Calculated properties

We ran r²SCAN+rVV10 on monoclinic Nb<sub>4</sub>OTe<sub>9</sub>I<sub>4</sub> [C2/c, No. 15] and found that its minimum niobium–oxygen bond distance d<sub>min</sub> is 1.98 Å, its nearest-neighbour Te–Te distance is 2.72 Å, its minimum niobium–iodine bond distance d<sub>min</sub> is 2.82 Å and its minimum oxygen–tellurium bond distance d<sub>min</sub> is 2.85 Å.
We ran r²SCAN on orthorhombic HfCuNaTe<sub>2</sub>S [Cmcm, No. 63] and found that its minimum copper–sulfur bond distance d<sub>min</sub> is 2.32 Å, its minimum copper–tellurium bond distance d<sub>min</sub> is 2.58 Å, its minimum hafnium–sulfur bond distance d<sub>min</sub> is 2.64 Å and its minimum sodium–sulfur bond distance d<sub>min</sub> is 3.08 Å.
We ran r²SCAN on Cu3Au-type Zn<sub>3</sub>Ti and found that its minimum titanium–zinc bond distance d<sub>min</sub> is 2.74 Å.
When VPtGa [Cmmm] is calculated with r²SCAN, the minimum platinum–gallium bond distance d<sub>min</sub> is 2.64 Å and the nearest-neighbour V–V distance is 2.64 Å.
When orthorhombic FeWV<sub>2</sub> [Pmma, No. 51] is calculated with r²SCAN, the minimum vanadium–iron bond distance d<sub>min</sub> is 2.51 Å and the minimum vanadium–tungsten bond distance d<sub>min</sub> is 2.60 Å.
We ran r²SCAN on LiBaPt2Sn2 [P-3m1] and found that its minimum platinum–tin bond distance d<sub>min</sub> is 2.66 Å, its minimum lithium–tin bond distance d<sub>min</sub> is 2.98 Å and its minimum barium–platinum bond distance d<sub>min</sub> is 3.64 Å.
We ran r²SCAN on tetragonal Au<sub>12</sub>Pd<sub>3</sub>V [P4/mmm, No. 123] and found that its nearest-neighbour Au–Au distance is 2.87 Å, its minimum palladium–gold bond distance d<sub>min</sub> is 2.87 Å and its minimum vanadium–gold bond distance d<sub>min</sub> is 2.87 Å.
When triclinic ReTlCl<sub>4</sub> [P-1, No. 2] is calculated with r²SCAN+rVV10, the nearest-neighbour Re–Re distance is 2.24 Å, the minimum rhenium–chlorine bond distance d<sub>min</sub> is 2.32 Å and the minimum thallium–chlorine bond distance d<sub>min</sub> is 3.08 Å.
When tetragonal RuCoSrAs<sub>2</sub> [I-4m2, No. 119] is calculated with r²SCAN, the minimum cobalt–arsenic bond distance d<sub>min</sub> is 2.37 Å, the minimum ruthenium–arsenic bond distance d<sub>min</sub> is 2.37 Å and the minimum strontium–arsenic bond distance d<sub>min</sub> is 3.30 Å.
We ran r²SCAN on hexagonal Ga<sub>3</sub>RhSc<sub>8</sub> [P6<sub>3</sub>mc, No. 186] and found that its minimum scandium–rhodium bond distance d<sub>min</sub> is 2.58 Å and its minimum scandium–gallium bond distance d<sub>min</sub> is 2.75 Å.
We ran r²SCAN on hexagonal InScY [P6<sub>3</sub>/mmc, No. 194] and found that its minimum scandium–indium bond distance d<sub>min</sub> is 2.98 Å and its nearest-neighbour Y–Y distance is 3.35 Å.
When trigonal Hg<sub>7</sub>Rb<sub>2</sub> [P-3m1, No. 164] is calculated with r²SCAN, the nearest-neighbour Hg–Hg distance is 3.08 Å and the minimum rubidium–mercury bond distance d<sub>min</sub> is 3.72 Å.
When orthorhombic Ga<sub>3</sub>ZnPt<sub>2</sub> [Pmc2<sub>1</sub>, No. 26] is calculated with r²SCAN, the minimum platinum–gallium bond distance d<sub>min</sub> is 2.51 Å and the minimum platinum–zinc bond distance d<sub>min</sub> is 2.66 Å.
We ran r²SCAN+rVV10 on Ba2Eu2BiAsO [I4mm] and found that its minimum europium–oxygen bond distance d<sub>min</sub> is 2.46 Å, its minimum barium–oxygen bond distance d<sub>min</sub> is 2.73 Å, its minimum europium–arsenic bond distance d<sub>min</sub> is 3.23 Å and its minimum europium–bismuth bond distance d<sub>min</sub> is 3.44 Å.
When P4O6 [P21/m] is calculated with r²SCAN+rVV10, the minimum phosphorus–oxygen bond distance d<sub>min</sub> is 1.64 Å.
When tetragonal Cu<sub>2</sub>PbGeS<sub>4</sub> [I-42m, No. 121] is calculated with r²SCAN, the minimum germanium–sulfur bond distance d<sub>min</sub> is 2.23 Å, the minimum copper–sulfur bond distance d<sub>min</sub> is 2.35 Å and the minimum lead–sulfur bond distance d<sub>min</sub> is 2.87 Å.